Computed values

Calculations on a (010)-oriented surface of molybdenum nitride Mo2N3 [Cm] (8.5 Å thick) with HISS yield a calculated band gap of 0.5 eV. With hybrid DFT (HSE06), we obtain for a (11-20) film of Ni2CuIn2 (about 8 Å thick (on the ordered crystal's own axes)) a calculated band gap of 0.0 eV.